DFT results

When the point defect Co$_{Si}$ (next to 2 C) in CSi$_3$ (space group P-4m2) (1/24 substitution) is calculated with PET-OMat-S (machine-learned potential), the substitution energy is -0.76 eV.
We ran PET-OMAD-S (machine-learned potential) on Zn$_3$STe$_2$ (space group F222) and found that its volume per atom is 24.9 Å³/atom.
We ran DFT-PBE on the (001) surface of CsAlBr4 (space group Pnma) (5.1 Å film) and found that its average nearest-neighbor distance ⟨d$_{NN}$⟩ is 2.581 Å, its distance between the top and bottom atomic planes of the slab is 3.535 Å and its shortest interatomic distance d$_{min}$ is 2.322 Å.
When the rutile VO$_2$ (100) surface (space group P4$_2$/mnm) (9.2 Å thick layer) is calculated with DFT-r2SCAN, the work function Φ is 6.04 eV. As measured, VO2 (P21/c) has a work function of 4.81 eV.